LC-ωPBE-D3(BJ)/SMD//B3LYP-D4 predicts that the aqueous oxidation of the Ge-Te bond of GeH2(OH)-TeGeH3 (a cluster model of GeTe) by Br2 (3 further explicit waters, etchant at 1 mol/L, an alternative to the lowest path found, multistep oxidation) (remark: this method missed its lab check; rough, as a constrained structure stands in for a saddle) has a ΔG‡(25 °C, largest rise from reactants or any earlier minimum) of 43.8 kJ mol⁻¹. ωB97M-V//PBE0-D3(BJ) predicts that gaseous AuMe3(C2Me2) (C2Me2: 2-butyne) has a spin multiplicity of the ground state of 1. RPBE//r2SCAN+rVV10 predicts that the removal of one surface atom as H2O(g) on amorphous HfO2, initial OH coverage 6.7 nm⁻², adsorbed HCl amount 5.0 nm⁻² (1.20 nm² slab cell) (remark: not checked against measurements; a rebuilt layer, which a real surface needn't reach; an upper bound; one patch of a glass that a learned potential made) has a lowest-energy removal cost among the sites examined, any ligands taken off the surface of 0.10 eV. scalar-relativistic r2SCAN predicts that a pair of neutral P and I atoms in vacuum (lowest electronic state found, unrestricted calculation) has a net number of unpaired electrons at 2 Å of 2 and a net number of unpaired electrons at 2.2 Å of 2. r2SCAN-D4//ωB97X-D3(BJ) predicts that the gas-phase ion-pair formation e⁻ + Ti(C5Me5)(OMe)3 → Ti(C5Me5)(OMe)2⁺ + OCH3⁻ + e⁻ (remark: not checked against measurements) has an E_th (thermochemical, 0 K) of 8.05 eV. HSE06 on r2SCAN geometries predicts that an O atom (neighbours Ga at 1.87 Å (which has 4 O), In at 2.08 Å (5 O), In at 2.17 Å (4 O), Zn at 2.37 Å (6 O); 3.44 Å from the defect) at an O vacancy (charge +1; the missing O was bonded to 2 In, 1 Ga and 1 Zn; nearest metals In at 1.9 Å, Zn at 2.3 Å, In at 2.8 Å, Ga at 3.3 Å and Ga at 3.4 Å) in amorphous InGaZnO4 (cooled at 270 K/ps) (remark: a learned potential made the glass; it may ionize in a larger cell; this form is never the stable one in HSE06) has a spin-up minus spin-down s-electron count in the atomic PAW sphere of 0.010 electrons and a p-electron spin moment of the atom within its PAW sphere of 0.055 electrons. r2SCAN-D4//ωB97X-D3(BJ) gives gaseous Al(NEtMe)3 (name: tris(ethylmethylamido)aluminium) (remark: this method's mean absolute error is over its lab check's limit) an ionisation energy (vertical) of 7.02 eV. HSE06 (relaxed in HSE06) gives F on O's site in amorphous In-Zn oxide (In:Zn = 5:1) (at an O site originally bonded to Zn at 2.07 Å, In at 2.16 Å, In at 2.19 Å, In at 2.33 Å, Fermi level at the conduction band minimum, against ½F2 and ½O2) (remark: a learned potential made the glass; not checked against measurements; one site in one model) a formation energy in charge state +1 of -1.33 eV. DFT-r2SCAN predicts that P at the (20-21)[1-210] symmetric tilt grain boundary in hcp Ru (most stable site, one solute atom per 0.72 nm²) has a nearest Ru neighbour distance from the P solute of 2.31 Å, a net Bader charge of the P solute of -0.32 e and a Voronoi polyhedral volume of the P solute atom of 12.7 Å3. DFT-HSE06 predicts that a Sc-on-Si substitution in alpha-quartz silicon dioxide (space group No. 154) (charge 0, spin 1/2, about C1 symmetry, nucleus: O with 2 Si at 1.60 to 1.63 Å, 2.52 Å from the atom with the most spin) (remark: HSE06, which gave the structure, may spread the hole too far) has an atomic p spin population ρ_p (PAW sphere) of 0.078 electrons. a collision-limit estimate on r2SCAN-D4//PBE0-D3(BJ) predicts that the gas-phase reaction Ti(NEt2)4 → Ti(NEt2)3 + NEt2 (remark: not checked against measurements) has a log10 of an upper bound on the high-pressure rate constant in s⁻¹ at 200 °C of -13.5, a log10 of an upper bound on the high-pressure rate constant in s⁻¹ at 300 °C of -7.6 and a log10 of an upper bound on the high-pressure rate constant in s⁻¹ at 400 °C of -3.4. r2SCAN on HSE06 geometries predicts that a Ca-on-In substitution in bixbyite indium sesquioxide (charge +1, spin 1, on the In site with 6 O at a mean 2.18 Å, about Ci symmetry, nucleus: O with 2 In at 2.15 to 2.23 Å and 1 Ca at 2.37 Å, with the most spin, mean of 2 alike) (remark: a lower, rearranged state exists; in a test radical the isotropic part was over 25% off the all-electron value) has a Fermi contact hyperfine coupling a_iso of ¹⁷O of -37.3 MHz and a ¹⁷O dipolar hyperfine coupling T (A∥ = a_iso + 2T) of -48.1 MHz. optB88-vdW//rev-vdW-DF2 predicts that the reaction Ni(CH2CHCH2)(Cp)* → Ni(cyclo[CCHCHCHCH])(CH2CHCH2)* + H* on Al/Ni-terminated NiAl(110) precovered with 0.6 Ni(Cp) per nm² (1.64 nm² cell) (remark: the same calculation in rev-vdW-DF2 missed its lab check on clean surfaces' barriers; DFT didn't follow the whole path; the clean surface's cell may differ in width) has a TS energy shift, covered minus clean surface, gas-referenced of -0.31 eV. r2SCAN-D4//ωB97X-D3(BJ) predicts that the gas-phase dissociation Zn(OH)(hfac) → Zn(OH) + hfac (hfac: hexafluoroacetylacetonato) (remark: not checked against measurements) has a dissociation energy at 0 K of 4.20 eV. harmonic transition-state theory on RPBE//rev-vdW-DF2 gives CH3CH2CH_ads → CH3CH2C_ads + H_ads on silicon-terminated Mo3Si(110) a log10 of the forward rate coefficient in s⁻¹ at 200 °C of 8.9, a log10 of the forward rate coefficient in s⁻¹ at 300 °C of 9.6, a log10 of the forward rate coefficient in s⁻¹ at 400 °C of 10.1 and a base-10 logarithm of the per-site reverse rate constant in s⁻¹ at 300 °C and unit coverages of 12.0. r2SCAN+rVV10 gives the reaction Si-CH3 + H2O → Si-OH + CH4 of one molecule with one Si-CH3 bond in hydrogenated amorphous silicon carbon nitride (SiCN:H) with 39 at.% H (model composition Si36N22C28H54) (once the molecule has reacted with one 1.86 Å bond taken as typical, where the attacked silicon was bonded to 2 N and 2 C and the departing carbon to 3 H and 1 Si, making angles of 110°, 110° and 113° with the bond) (remark: the glass is a bond-switching model) an internuclear distance r between the attacked silicon and the oxygen of the attacking molecule of 1.65 Å. PBEsol ΔSCF on r2SCAN geometries predicts that a B-on-Ge substitution neighboring interstitial O in zinc-blende Si0.5Ge0.5 (an ordered alloy, charge -1, atom: B with 1 O at 1.41 Å and 3 Si at 2.09 Å, part of the defect) (remark: such values missed their lab check, which had only other elements; one k-point can split like atoms by about 0.3 eV) has a B 1s XPS chemical shift vs. B on the Ge site (q = -1) of 0.74 eV. rev-vdW-DF2 predicts that the reaction cyclo[C(CHCH3)CHCHCHCH]* → cyclo[C(CHCH2)CHCHCHCH]* + H* on Ir(211) (remark: this method missed its lab check) has a transition-state energy relative to the adsorbed reactant of 0.38 eV and a saddle-point energy with respect to the gaseous reactant of -3.59 eV. DFT-HSE06 predicts that a substitutional Al impurity neighboring a substitutional In impurity in silicon (ground-state structure at each charge state q) (remark: the pair may not be bound; one charge would lose its carrier to a band) has a transition level ε(−1/−2) measured from the VBM of 1.14 eV, a pressure coefficient of ε(-1/-2) − E_V of -2 meV/GPa and a d[E_C − ε(-1/-2)]/dP of -16 meV/GPa. RPBE on rescaled r2SCAN geometries predicts that a free-standing 0.62 nm thick (010) film of TiSi2 (space group Fddd) (with a the shortest axis and c the longest, 9 atomic layers, both faces Si-terminated and cut 0.72 Å above the next Ti layer, 300 K, current along [100]) (remark: not checked against measurements) has a width-normalized ballistic conductance at ΔE_F = -0.2 eV of 3.32 G₀/nm, a width-normalized ballistic conductance at ΔE_F = -0.1 eV of 3.43 G₀/nm, a width-normalized ballistic conductance at ΔE_F = +0.1 eV of 4.23 G₀/nm and a width-normalized ballistic conductance at ΔE_F = +0.2 eV of 4.07 G₀/nm. ωB97M-V/SMD//B3LYP-D4 gives the aqueous cleavage of the Si-O bond of Si(OH)3-OCH3 (a cluster model of deposited SiO2) by HF2⁻ (3 extra explicit H2O, [etchant] = 1 M, associative pathway) (remark: this method missed its lab check) a Gibbs free energy change from the separated reactants to the product complex at 25 °C of -2.5 kJ mol⁻¹. PBE0-D3(BJ)//ωB97X-D3(BJ) gives electron-impact cracking of CHCl2Br gas to CCl2Br⁺ + H + 2e⁻ an E_th (thermochemical, 0 K) of 11.73 eV. B2GP-PLYP-D3(BJ)//ωB97X-D3(BJ) predicts that the gas-phase dissociation SO2H2 → S(O)H2 + O (remark: not checked against measurements) has a dissociation energy at 0 K of 4.29 eV. r2SCAN+rVV10 gives a free-standing (011) film of 8 cation layers cut from polar orthorhombic (Pca21) Hf0.5Zr0.5O2 (polar axis c, Hf and Zr in alternate planes, at -1.5% biaxial strain, with 1 × (OH⁻ added on the positive face and H⁺ added on the negative face) per 36 Å² cell) (remark: not checked against measurements; sensitive to the arrangement of H; the k-mesh can miss a band edge) an ionisation potential at the positive polar surface of 6.91 eV, an IE of the P⁻ face of 5.98 eV, an electron affinity of the positive polar surface of 2.77 eV, an E_vac − E_CBM at the negative polar face of 1.84 eV and a calculated energy gap (counting any surface states) of 4.14 eV. ωB97M-V//ωB97X-D3(BJ) predicts that gaseous NbO(NH2) (name: amidooxoniobium) has a ground-state multiplicity of 3. ωB97M-V/SMD//B3LYP-D4 with no outer waters predicts that aqueous [RuO3(OH)(H2O)] (trigonal bipyramidal, doublet) has a HOMO energy level (E_HOMO) of -10.285 eV, an orbital energy of the possibly diffuse LUMO of -2.412 eV, a Gibbs energy of solvation in a continuum solvent of -78.2 kJ mol⁻¹ and a molecular dipole moment of 5.15 D. ωB97M-V without VV10//ωB97X-D3(BJ) gives gaseous Zn(OH) (name: hydroxozinc) (remark: not checked against measurements) a rotationally averaged electronic polarisability in the static limit of 5.95 Å3. B3LYP-D4/C-PCM with no outer waters gives [CeCl2(OH)(H2O)5](aq) (dodecahedral, doublet) an O–H bond length for the most positively charged H of 0.971 Å, a ZPE correction of 342.3 kJ mol⁻¹ and a CN_Ce of 8. vdW-DF2 predicts that W(NtBu)2(NMe2)2 adsorbed on bare cubic TaN(100), distorted (coverage 0.65 × 10¹⁴ cm⁻², molecular state) (remark: the thin slab distorts; the surface is metastable, as it has a lower form; at best metastable, as a reacted form is lower in r2SCAN+rVV10; a bond of the surface opens) has a shortest W-N bond length between adsorbate and surface of 1.98 Å. rev-vdW-DF2 gives subsurface interstitial O under the Al-terminated Al3Ti(110) surface (the most weakly bound atom of an adsorbed layer of 10.0 O atoms/nm² (7 per cell), with the others left on the surface, most stable site up to 2.15 Å deep) (remark: the layer reconstructs the surface, and other reconstructions may be lower; metastable, as a structure with another adatom moved lies lower) a smallest of the three oxygen vibration frequencies in the rigid-lattice approximation of 255 cm^-1, a wavenumber ν̃ of the second highest of three localised oxygen vibrations in a static lattice of 344 cm^-1 and a ν_max(O) (highest of 3 modes, fixed host) of 524 cm^-1. rev-vdW-DF2 on r2SCAN+rVV10 geometries gives Li single atom on defective free-standing 1H-MoSe2 monolayer with a seven-atom vacancy (1 Mo + its 6 Se neighbours) (remark: not checked against measurements; the top is a crossing of two electronic states; the empty opening is metastable; assumes that the spin changes freely; leaving the opening costs more) a barrier to cross the sheet from its landing position of 0.04 eV. HISS gives an O2 molecule at an interstitial site in amorphous InGaZnO with an In:Ga:Zn ratio of 1:1:4 (site next to a void, relaxing at q = 0 to triplet O2 with no O–metal bonds) (remark: a learned potential made the glass; not checked against measurements, and a related check on crystals missed; one site in one model) an effective U of the defect of 0.65 eV.